| compound | system | theory | remark | log10 of the stability constant at 25 °C |
|---|---|---|---|---|
| solution-phase equilibrium C$_{2}$H$_{4}$NO$_{2}$⁻ + [Pd(H$_{2}$O)$_{4}$]²⁺ ⇌ [Pd(C$_{2}$H$_{4}$NO$_{2}$)(H$_{2}$O)$_{2}$]⁺ + 2 H$_{2}$O (solvent: water) | ligand, in any protonation state: glycinate | ωB97M-V/SMD//B3LYP-D4 with 12 explicit outer waters plus a DLPNO-CCSD(T) correction found without them | the same calculation in ωB97M-V/SMD missed its lab check; the method's mean absolute error on like measurements is 2.3 log units; a structure keeps a stray imaginary mode | 18.3 |
| anation of [Al(H$_{2}$O)$_{6}$]³⁺ by NCS⁻ in aqueous medium to yield [Al(NCS)(H$_{2}$O)$_{5}$]²⁺ and H$_{2}$O | ligand, in any protonation state: thiocyanate | ωB97M-V/SMD//B3LYP-D4 with 12 explicit outer waters plus a DLPNO-CCSD(T) correction found without them | the same calculation in ωB97M-V/SMD missed its lab check; the method's mean absolute error on like measurements is 2.3 log units | -0.3 |
| the aqueous equilibrium [Mn(NH3)5(H2O)]²⁺ + NH3 ⇌ [Mn(NH3)6]²⁺ + H2O | - | PBE0-D3(BJ)/SMD//B3LYP-D4 with 12 explicit outer waters | the same calculation in ωB97M-V/SMD missed its lab check; the method's mean absolute error on like measurements is 2.2 log units | 1.1 |
| anation of [Co(H$_{2}$O)$_{6}$]³⁺ by H$_{3}$SiO$_{4}$⁻ in aqueous medium to yield [Co(H$_{3}$SiO$_{4}$)(H$_{2}$O)$_{5}$]²⁺ and H$_{2}$O | ligand, in any protonation state: silicate | DLPNO-CCSD(T)/CBS//B3LYP-D4 plus ωB97M-V/SMD solvation with no outer waters | the same calculation in ωB97M-V/SMD missed its lab check; the method's mean absolute error on like measurements is 9.5 log units | 22.2 |
| NH$_{2}$OH binding to [Ru(H$_{2}$O)$_{6}$]³⁺ in water (giving [Ru(NH$_{2}$OH)(H$_{2}$O)$_{5}$]³⁺ + H$_{2}$O) | ligand, in any protonation state: hydroxylamine | ωB97M-V/C-PCM//B3LYP-D4 with no outer waters | the same calculation in ωB97M-V/SMD missed its lab check | 11.7 |
| anation of [Ga(H$_{2}$O)$_{6}$]³⁺ by HS⁻ in aqueous medium to yield [Ga(HS)(H$_{2}$O)$_{5}$]²⁺ and H$_{2}$O | ligand, in any protonation state: sulfide | PBE0-D3(BJ)/SMD//B3LYP-D4 with no outer waters | the same calculation in ωB97M-V/SMD missed its lab check; the method's mean absolute error on like measurements is 8.8 log units | 19.1 |
| [Sn(H$_{2}$O)$_{5}$]²⁺ + SO$_{4}$²⁻ = [Sn(SO$_{4}$)(H$_{2}$O)$_{3}$] + 2 H$_{2}$O (aqueous) | ligand, in any protonation state: sulfate | PBE0-D3(BJ)/SMD//B3LYP-D4 with no outer waters | the same calculation in ωB97M-V/SMD missed its lab check; the method's mean absolute error on like measurements is 8.8 log units | 15.6 |
| the aqueous equilibrium [Bi(H2O)8]³⁺ + C6H4O2²⁻ ⇌ [Bi(C6H4O2)(H2O)3]⁺ + 5 H2O | ligand, in any protonation state: catecholate | ωB97M-V/C-PCM//B3LYP-D4 with no outer waters | the same calculation in ωB97M-V/SMD missed its lab check | 56.4 |